## HgZnSSe in R3m, #160, neutral mercury on the sulfur site (Hg_S), supercell size: 28 atoms
PBEsol results
mean radial shift ⟨Δr⟩ of the defect's first neighbours (negative if inward): 0.159 angstrom
maximum host-atom displacement: 1.467 angstrom

## HfTi2 in P-6m2, (11-20) surface, 11.6 Å film
PBEsol results
N(E) within ~0.2 eV of E_F: 1.442 states/eV per atom

## BaSrTi2O6 in Fm-3m
PBE+U results
average volume per atom: 12.8 Å³/atom

## LiOsO₃ (lithium osmate) in R3̄c, #167, (112̄0) face, 5.1 Å thick
PBEsol results
average nearest-neighbor distance ⟨d_NN⟩: 1.867 angstrom
extent of the slab's atomic coordinates along the surface normal: 4.797 angstrom
min. internuclear distance: 1.759 angstrom

## Ir₂PdNiSi₃Ge in Pm, #6
MACE-MPA-0 (machine-learned potential) results
K_0: 173 GPa

## rock-salt rubidium hydride(110) surface, 12.6 Å thick
PBE+D3(BJ) results
valence band maximum below the vacuum level: 3.16 eV

## IrAl₃(111) surface in Pm3̄m, #221, 13.3 Å thick
PBE results
WF: 4.38 eV

## InCu₃O₂ in R3̄m, #166
PBE results
remark: doubtful: it includes the strain energy of another functional's geometry
ΔE_f: -0.36 eV per atom

## Bi4S3Se3 in C2/m, sheet, 2 layers
PBE+D3 results
valence band maximum below the vacuum level: 5.78 eV

## Hg₂SSe(101̄0) surface in P6₃mc, #186, 11.3 Å thick
LDA results
conduction band minimum below the vacuum level: 5.28 eV

## Ni₂B (dinickel boride) in I4/mcm, #140, (101) face, 4.9 Å thick
PBE results
remark: doubtful
N(E) within ~0.2 eV of E_F: 0.549 states/eV per atom

## Fe (iron) in Fm3̄m, #225, (001) face, 3.4 Å thick
PBEsol results
WF: 4.87 eV
experiment: Fe (Im-3m): work function 4.4 eV ((001) face, approximate value)